Computed values

1. (101) surface of α-cristobalite SiO2 with 4.9 Q³ silanols/nm², band of the Si-O stretch of OH bonded to Si (mixed with the motion of the slab's own bonds; 2 modes per cell) at the reacting site before the step O-HfI3* + H2S → O-HfI2(SH)* + HI (earlier: HfI4 binds at O-H and loses I as HI), in-plane cell area of 1.6 nm²: rev-vdW-DF2 mean length of the stretching bonds 1.629 Å